Computed values

zinc-blende CdTe (F-43m, cubic), same cell size and shape as HgTe / GGA-PBEsol / nearest-neighbor distance averaged over all atoms: 2.827 Å / ⟨d⟩ from the Cd site to its 4 NNs: 2.827 Å
Co₅SbO₁₂ (C2/m, monoclinic), under +0.75% shear between [010] and [001] / PBE+D3(BJ) / nearest-neighbor distance averaged over all atoms: 1.896 Å / minimum first-shell coordination distance d_min of Sb: 2.013 Å / longest Sb bond length in the first coordination shell: 2.014 Å
PtIrTi₂Si₄ (Pm, monoclinic), under +2.25% shear between [010] and [100] / GGA-PBEsol / nearest-neighbor distance averaged over all atoms: 2.392 Å / minimum first-shell coordination distance d_min of Ir: 2.396 Å / longest Ir bond length in the first coordination shell: 2.606 Å
Ba3B2N4 (P212121), +2.4% biaxial strain in the (001) plane, other dimensions held / GGA-PBEsol / nearest-neighbor distance averaged over all atoms: 1.819 Å / minimum first-shell coordination distance d_min of B: 1.346 Å / longest B bond length in the first coordination shell: 1.359 Å